With SOGGA, we obtain for ordered GaP$_{0.2}$As$_{0.4}$Sb$_{0.4}$ (space group Imm2) (remark: doubtful: the gap is so narrow that the bands may be inverted) a m$_{h}$* (harmonic average over directions) of 0.061 mₑ.